DFT results

NbN [P-62m]
functional: r2SCAN
volumetric mass density: 7.75 g/cm^3
energy relative to competing phases: -103 meV per atom
cohesive energy of the solid: 6.95 eV/atom
N(EF): 0.12 per eV per atom
experimental value: NbN (NaCl type, Fm-3m): cohesive energy 7.405 eV per atom; NbN (fcc, Fm-3m): density 8.4 g/cm³ (298 K)

Mn3(PO4)2 (manganous phosphate) [Cmce, #64]
functional: r²SCAN+U
volumetric mass density: 4.14 g/cm^3
experimental value: Mn3(PO4)2 (phase not stated): density 3.798 g/cm³ (X-ray cell)

CsK2P [P-3m1]
functional: r²SCAN+rVV10
volumetric mass density: 2.69 g/cm^3
energy relative to competing phases: 1 meV per atom
cohesive energy of the solid: 1.90 eV/atom

RuIr [P-6m2, #187]
functional: r2SCAN
volumetric mass density: 17.58 g/cm^3
energy relative to competing phases: 18 meV per atom
cohesive energy of the solid: 6.74 eV/atom
N(EF): 0.88 per eV per atom

WFe4Al3 [Im-3m, #229]
functional: r2SCAN
volumetric mass density: 8.58 g/cm^3
energy relative to competing phases: 101 meV per atom
cohesive energy of the solid: 4.78 eV/atom
N(EF): 0.82 per eV per atom

CsCrF3 [P4/mmm]
functional: r²SCAN+U
volumetric mass density: 4.99 g/cm^3
energy relative to competing phases: 99 meV per atom

PmMg9Cd6Bi11 [Pm]
functional: r2SCAN
volumetric mass density: 6.54 g/cm^3
energy relative to competing phases: 57 meV per atom
N(EF): 0.04 per eV per atom

SrCo2H6 [Pmma, #51]
functional: r2SCAN
volumetric mass density: 4.35 g/cm^3
energy relative to competing phases: 27 meV per atom
cohesive energy of the solid: 3.06 eV/atom
N(EF): 0.15 per eV per atom

Ni2MnIn [Fm-3m]
functional: r2SCAN
volumetric mass density: 8.71 g/cm^3
energy relative to competing phases: 49 meV per atom
cohesive energy of the solid: 3.94 eV/atom
N(EF): 0.83 per eV per atom

Ba2FeO3Br [P4/nmm, #129]
functional: r²SCAN+U+rVV10
volumetric mass density: 5.85 g/cm^3
energy relative to competing phases: -14 meV per atom

NdPt3Si2 [Imma, #74]
functional: PBEsol
volumetric mass density: 12.79 g/cm^3
N(EF): 0.52 per eV per atom

Na2Nb3Se6 [P-62m]
functional: PBE
volumetric mass density: 5.33 g/cm^3
cohesive energy of the solid: 4.54 eV/atom
N(EF): 0.39 per eV per atom

Zr2BS [P63/mmc], no spin
functional: r2SCAN
volumetric mass density: 5.65 g/cm^3
cohesive energy of the solid: 6.51 eV/atom
N(EF): 0.40 per eV per atom

ordered NiGa0.75Al0.25 [R3, #146]
functional: r2SCAN
volumetric mass density: 8.04 g/cm^3
cohesive energy of the solid: 4.30 eV/atom
N(EF): 0.324 per eV per atom

NaNiH3 [Pm-3m, #221]
functional: r²SCAN+rVV10
volumetric mass density: 3.73 g/cm^3
energy relative to competing phases: -1 meV per atom
cohesive energy of the solid: 2.84 eV/atom
N(EF): 0.16 per eV per atom

Ag5Mg2F7 [Cmmm]
functional: r2SCAN
volumetric mass density: 6.06 g/cm^3
energy relative to competing phases: 106 meV per atom
cohesive energy of the solid: 3.78 eV/atom
N(EF): 0.05 per eV per atom

RbHoSe2 [R-3m]
functional: r²SCAN+rVV10
volumetric mass density: 5.68 g/cm^3
energy relative to competing phases: -195 meV per atom

Fe2CoNi [Fm-3m, #225]
functional: r2SCAN
volumetric mass density: 8.29 g/cm^3
energy relative to competing phases: 90 meV per atom
cohesive energy of the solid: 4.75 eV/atom
N(EF): 1.29 per eV per atom

EuTl2 [P63/mmc]
functional: r2SCAN
volumetric mass density: 10.34 g/cm^3
energy relative to competing phases: -22 meV per atom
cohesive energy of the solid: 2.55 eV/atom
N(EF): 0.20 per eV per atom

Ba2Mn3CoAs4 [P42/mcm, #132]
functional: r2SCAN
volumetric mass density: 5.82 g/cm^3
energy relative to competing phases: 51 meV per atom
cohesive energy of the solid: 3.85 eV/atom

K3LuF6 [Fm-3m, #225]
functional: r2SCAN
volumetric mass density: 3.49 g/cm^3
energy relative to competing phases: 84 meV per atom
cohesive energy of the solid: 4.71 eV/atom

SrScCl5 [P21/c, #14]
functional: r2SCAN
volumetric mass density: 2.54 g/cm^3
energy relative to competing phases: 34 meV per atom
cohesive energy of the solid: 4.35 eV/atom

CdS2O7 [P-1]
functional: r2SCAN
volumetric mass density: 2.98 g/cm^3
energy relative to competing phases: 12 meV per atom
cohesive energy of the solid: 4.09 eV/atom

KNbSe3 [Cmc21]
functional: r²SCAN+rVV10
volumetric mass density: 4.50 g/cm^3
cohesive energy of the solid: 4.25 eV/atom
N(EF): 0.102 per eV per atom

NiPuCl6 [R-3, #148]
functional: r²SCAN+U
volumetric mass density: 4.30 g/cm^3

Rb2CuSb [Cmcm, #63]
functional: PBE
volumetric mass density: 3.95 g/cm^3
energy relative to competing phases: 4 meV per atom
cohesive energy of the solid: 2.23 eV/atom

Sc3NiPd2Al3 [P-62m, #189]
functional: r2SCAN
volumetric mass density: 5.32 g/cm^3
energy relative to competing phases: -5 meV per atom
cohesive energy of the solid: 4.78 eV/atom
N(EF): 0.69 per eV per atom

CuNi3Sn2S8 [Imm2, #44]
functional: r2SCAN
volumetric mass density: 4.78 g/cm^3
energy relative to competing phases: 42 meV per atom
cohesive energy of the solid: 3.88 eV/atom
N(EF): 0.42 per eV per atom

ScSeI [P4/nmm, #129]
functional: r²SCAN+rVV10
volumetric mass density: 4.73 g/cm^3
cohesive energy of the solid: 4.37 eV/atom
N(EF): 0.207 per eV per atom

VMo3N4 [P63mc, #186]
functional: PBE
volumetric mass density: 8.39 g/cm^3
energy relative to competing phases: 42 meV per atom
cohesive energy of the solid: 6.23 eV/atom
N(EF): 0.54 per eV per atom

SiF4 [I-43m]
functional: rev-vdW-DF2
volumetric mass density: 2.15 g/cm^3
energy relative to competing phases: -3144 meV per atom
experimental value: density 2.18 g/cm³

TlWCl6 [P42/mmc, #131]
functional: r²SCAN+U+rVV10
volumetric mass density: 4.33 g/cm^3
energy relative to competing phases: 26 meV per atom